Simulation summary

Q: What does PET-MAD-S 1.6+D3(BJ) (machine-learned potential) give for Mo2AgYO8 (P-3m1)?
A: The V/N is 16.6 Å3/atom.

Task: estimate the mTASK result for Zr2GeC MAX phase (+2.25% (0001) biaxial strain).
Answer: density of electronic states g(E) within roughly 0.2 eV on either side of the Fermi level 0.368 states/eV per atom

Task: estimate the r²SCAN+D3(BJ) result for Bi2SbGaS6 (R3m).
Answer: V/N 23.7 Å3/atom

Q: What does SevenNet-0 (machine-learned potential) give for NiBa4AsO8 (Cmmm)?
A: The GH is 31.64 GPa, the E_Hill is 83.71 GPa, the Hill-averaged Poisson ratio is 0.323, the longitudinal sound velocity vl (polycrystalline) is 4.449 km s⁻¹, the polycrystalline transverse sound velocity is 2.277 km s⁻¹ and the Debye characteristic temperature from elastic data is 302.9 K.

Q: What does r²SCAN+D3(BJ)-ATM give for AlScLu2O6 (C2/m) (-1.5% uniaxial strain parallel to [010])?
A: The mh* (harmonic average over directions) is 1.236 m0.

Task: estimate the PET-MAD-S 1.6+D3(BJ) (machine-learned potential) result for AgLi2NaI4 (Aem2).
Answer: polycrystalline transverse sound velocity 0.843 km s⁻¹ and Debye characteristic temperature from elastic data 87.47 K

Task: estimate the GW (G0W0 from r²SCAN) result for TlI-type SnS (-1% (010) biaxial strain).
Answer: computed band-gap energy 0.55 eV
In the lab, unstrained SnS (orthorhombic, Pnma) shows a band gap of 1.08 eV (single crystal, 300 K, indirect, optical absorption).

Q: What does r2SCAN give for BiNb2O6 (C2/m)?
A: The cell length a is 10.02 Å, the cell length b is 3.899 Å, the length of lattice vector c is 7.284 Å, the density is 6.352 g/cm³, the average nearest-neighbor distance ⟨dNN⟩ is 1.963 Å and the β angle of the conventional unit cell is 115.6 deg.

Q: What does OFR2 give for W3Se4 (R-3)?
A: The computed band-gap energy is 0.00 eV.

Task: estimate the HISS result for GaTi5 (Cmmm).
Answer: V/N 16.5 Å3/atom

Task: estimate the HSE06 result for AlN (Fm-3m).
Answer: electron band mass 0.38 m0

Q: What does PBEsol give for CoPS (P21/c) (remark: doubtful: the gap is so narrow that the bands may be inverted)?
A: The mh* (harmonic average over directions) is 0.336 m0.